Calculations on MgBeGe2P4 (C2, no. 5) with HSE06 hybrid DFT yield a density of 3.205 g cm⁻³, an average nearest-neighbor distance ⟨d_NN⟩ of 2.275 angstrom, a mean nearest-neighbour (NN) distance of magnesium for a coordination number of 4 of 2.470 angstrom and a mean nearest-neighbour (NN) distance of beryllium for a coordination number of 4 of 2.212 angstrom.

Calculations on Np2TaRh9 intermetallic (P-3m1, no. 164) with HISS (remark: doubtful: the cell isn't fully relaxed) yield an average volume per atom of 15.5 Å³ per atom.

With r2SCAN meta-GGA, we obtain for lithium iron chloride (LiFeCl4) (I-4, no. 82) a hole eff. mass (directional harmonic avg.) of 2.001 mₑ and a largest atomic spin magnetic moment of 3.906 Bohr magnetons.

With PBEsol+D3(BJ), we obtain for a two-dimensional structure of Sb2AsSe2 (C2/m, no. 12) (2 layers) an IP of 4.18 eV.

With MS1, we obtain for K4AuCuAsP (Cm) an average volume per atom of 28.3 Å³ per atom.

Calculations on the (110) surface plane of Mg4ScRh5 intermetallic (P4/mmm, no. 123) (8.8 Å film) with rMS-RPBEl yield a workfunction of 4.07 eV.

Calculations on Pb_Ge in chalcopyrite ZGP (I-42d, no. 122) (10% Pb) with HSE06 hybrid DFT yield a length of lattice vector a of 5.499 angstrom, a cell parameter along the c axis of 10.84 angstrom, a mean dopant–neighbour distance over the 4 closest atoms of 2.556 angstrom and a ΔV_atom/V_atom of 1.775 %.

Calculations on Mg3Zn5S5Se3 (P3m1) with M11 yield a calculated largest energy gap near the Fermi level of 7.455 eV and a calculated occupied-unoccupied gap of 7.455 eV.

Calculations on neutral P_Cu in scandium copper phosphide (ScCu4P2) (P4_2/mnm, no. 136) (28-atom cell) with HSE06 hybrid DFT yield an electronic DOS in a window of about ±0.4 eV centered on the Fermi energy of 0.180 states/eV per atom.

With vdW-DF2, we obtain for CoPdNi2 intermetallic (P4/mmm, no. 123) an electronic DOS in a window of about ±0.2 eV centered on the Fermi energy of 1.124 states/eV per atom, an average electron speed at the Fermi level of 3.024 10⁵ m/s, a spin polarisation in the vicinity of the Fermi level of -66.19 % and a largest atomic spin magnetic moment of 1.707 Bohr magnetons.

Calculations on the (10-10) surface plane of Sc2Pd4ZnIn intermetallic (R-3m, no. 166) (5.2 Å film) with PET-OMAD-S (machine-learned potential) yield an E_surf of 1.39 J m-2.

With r2SCAN meta-GGA, we obtain for a thin film exposing the (11-20) face of calcium gold arsenide (CaAuAs) (about 11 Å thick (on the ordered crystal's own axes), with P for the outermost As) an electronic DOS in a window of about ±0.2 eV centered on the Fermi energy of 0.182 states/eV per atom.

With DFT (PBEsol), we obtain for the (11-20) surface of BaZnOS (P3m1) (8.0 Å film) a calculated smallest valence-to-conduction band gap at the same k-point of 2.502 eV.

Calculations on strontium magnesium indium germanide (SrMg2InGe) (I4mm, no. 107) with r2SCAN meta-GGA yield an E_form of -0.47 eV per atom.

With DFT (PBEsol), we obtain for a neutral Cu vacancy in AuCu (Pmma) (32-atom cell, Cu-rich) a defect formation enthalpy ΔH_f of 0.71 eV.

With r2SCAN+D3(BJ), we obtain for Al2PSb(110) (I-42d, no. 122) (8.2 Å film) an electron affinity (EA) of 4.19 eV.